1. LaGaSe2 (Cm, monoclinic): r2SCAN+rVV10 rms displacement along one axis at 0 K (La) 0.035 Å, rms displacement along one axis at 0 K (Ga) 0.048 Å, rms displacement along one axis at 0 K (Se) 0.042 Å
2. Ta5S8 (P6_3/mmc, hexagonal): DFT (r2SCAN) rms displacement along one axis at 0 K (Ta) 0.028 Å, rms displacement along one axis at 0 K (S) 0.044 Å
3. HfGe (Fm-3m): DFT (r2SCAN) rms displacement along one axis at 0 K (Hf) 0.031 Å, rms displacement along one axis at 0 K (Ge) 0.037 Å
4. K2AuPO4 (P21/m): DFT (r2SCAN) rms displacement along one axis at 0 K (K) 0.063 Å, rms displacement along one axis at 0 K (Au) 0.038 Å, rms displacement along one axis at 0 K (P) 0.046 Å, rms displacement along one axis at 0 K (O) 0.066 Å